formula; system; method; remark; result
slab model of the monoclinic ZrO2 (-101) surface (P21/c, free-standing, 8 cation layers); peroxo groups on both surfaces from 3 additional O per 35 Å² on each; r²SCAN on r²SCAN+rVV10 geometries; not checked against measurements; "surface energy (mean of both faces, relative to the crystal and free O2 at 0 K) 2.1 J/m²; energy relative to the bulk monoclinic (P21/c) phase and free O2 at 0 K 570.7 meV per cation; energy change from the bare film (per O added as a peroxide, taking up O2, negative if favorable) 0.443 eV; magnitude of the difference between its faces' vacuum levels 0.00 eV"
freestanding HfO2 membrane with (112) faces and 6 cation layers, derived from the tetragonal P42/nmc polymorph; indices based on a 3.6 × 3.6 × 5.2 Å unit cell, bare surfaces, symmetry preserved; HSE06 on r²SCAN+rVV10 geometries; "not checked against measurements; keeps its phase only while its symmetry is held"; "surface energy (mean of both faces) 1.7 J/m²; energy relative to the bulk monoclinic (P21/c) phase 792.8 meV per cation; magnitude of the difference between its faces' vacuum levels 0.00 eV"
a free-standing (001) film of 3 cation layers cut from polar orthorhombic (Pca21) Hf0.5Zr0.5O2; polar axis c, Hf and Zr in alternate planes, with 1 × (F⁻ added on the positive face and O replaced by F on the negative face) per 26 Å² cell; LDA on r²SCAN+rVV10 geometries; not checked against measurements; "surface energy (mean of both faces, relative to the crystal and free HF and H2O at 0 K) 1.2 J/m²; energy relative to the bulk monoclinic (P21/c) phase and free HF and H2O at 0 K 681.4 meV per cation; energy of the crystal that it was cut from relative to the bulk monoclinic (P21/c) phase 43.9 meV per cation; energy change from the bare film (per pair of charges put on the faces, taking up HF and giving off H2O, negative if favorable) -4.177 eV; vacuum level at the polarization's positive face minus that at its negative face -1.24 eV"